Simulation summary

According to ωB97M(2) with measured sublimation enthalpies, the reaction Rh(cod)Cp(g) + 13 NH3(g) → Rh(s) + 13 HCN(g) + 43/2 H2(g) (cod: 1,5-cyclooctadiene) (remark: the same calculation in ωB97M-V missed its lab check) has a ΔH(298 K) of reaction of 22.73 eV.
According to CCSD(T) with measured sublimation enthalpies, the reaction Mo(N(CH3)2)4(g) → Mo(s) + 4 HCN(g) + 4 H2(g) + 4 CH3(g) has a ΔH(298 K) of reaction of 10.07 eV.
According to ωB97M(2) with measured sublimation enthalpies and rev-vdW-DF2's formation energy of the solid, the reaction Co(CH2CHCH2)(CO)3(g) + 2/3 Si3H8(g) → CoSi2(s) + CH3CHCH2(g) + 3 CO(g) + 13/6 H2(g) (remark: the same calculation in ωB97M-V missed its lab check) has a ΔH(298 K) of reaction of 1.32 eV.
According to ωB97M-V with measured sublimation enthalpies and rev-vdW-DF2's formation energy of the solid, the reaction Ni(EtCp)2(g) + Al(CH3)3(g) → NiAl(s) + 2 cyclo[C(CHCH3)CHCHCHCH](g) + 3/8 CH3CCH(g) + H2(g) + 15/8 CH4(g) (remark: this method missed its lab check) has a ΔH(298 K) of reaction of 0.26 eV.
At the CCSD(T) with measured sublimation enthalpies and rev-vdW-DF2's formation energy of the solid level, the reaction 2 Ru(acac)2(CO)2(g) + 8 H2(g) + 3 SiH4(g) → Ru2Si3(s) + 10 C2H4(g) + 4 CO(g) + 8 H2O(g) (acac: acetylacetonate) shows a ΔH(298 K) of reaction of -0.81 eV.
At the ωB97M(2) with measured sublimation enthalpies and rev-vdW-DF2's formation energy of the solid level, the reaction Ni(Me-amd)2(g) + SiH2I2(g) → NiSi(s) + 2 HMe-amd(g) + I2(g) (HMe-amd: N,N'-dimethylacetamidine, Me-amd: N,N'-dimethylacetamidinate) (remark: the same calculation in ωB97M-V missed its lab check) shows a ΔH(298 K) of reaction of -0.28 eV.
At the ωB97M(2) with measured sublimation enthalpies level, the reaction 1/3 Ru3(CO)12(g) + 4 O3(g) → Ru(s) + 4 CO2(g) + 4 O2(g) (remark: the same calculation in ωB97M-V missed its lab check) shows a ΔH(298 K) of reaction of -16.55 eV.
According to CCSD(T) with measured sublimation enthalpies and rev-vdW-DF2's formation energy of the solid, the reaction IrH(PF3)4(g) + 2 SiH3Cl(g) → IrSi(s) + 4 PF3(g) + SiCl2(g) + 7/2 H2(g) has a ΔH(298 K) of reaction of 2.43 eV.
According to ωB97M-V with measured sublimation enthalpies and rev-vdW-DF2's formation energy of the solid, the reaction 5 Al(CH3CH(CH2)CH3)3(g) + 2 Co(CO)3(NO)(g) → Co2Al5(s) + 15 CH3C(CH2)CH3(g) + 6 CO(g) + 15/2 H2(g) + 2 NO(g) (remark: this method missed its lab check) has a ΔH(298 K) of reaction of 8.26 eV.
At the ωB97M-V with measured sublimation enthalpies and rev-vdW-DF2's formation energy of the solid level, the reaction RuH2(PF3)4(g) + 3/2 [Al(CH3)2Cl]2(g) + 1/2 H2(g) → RuAl(s) + 2 Al(CH3)3(g) + 4 PF3(g) + 3 HCl(g) (remark: this method missed its lab check) shows a ΔH(298 K) of reaction of 6.38 eV.
According to ωB97M-V with measured sublimation enthalpies and rev-vdW-DF2's formation energy of the solid, the reaction 2 CoCp(CO)2(g) + SiCl4(g) + 3 H2(g) → Co2Si(s) + 2 CpH(g) + 4 CO(g) + 4 HCl(g) (remark: this method missed its lab check) has a ΔH(298 K) of reaction of 1.45 eV.
At the ωB97M-V with measured sublimation enthalpies and rev-vdW-DF2's formation energy of the solid level, the reaction 3 Al(CH3CH(CH2)CH3)3(g) + 1/2 [Cu(iPr-amd)]2(g) → CuAl2(s) + Al(CH3CH(CH2)CH3)2(iPr-amd)(g) + 7 CH3C(CH2)CH3(g) + 7/2 H2(g) (iPr-amd: N,N'-diisopropylacetamidinate) (remark: this method missed its lab check) shows a ΔH(298 K) of reaction of 2.24 eV.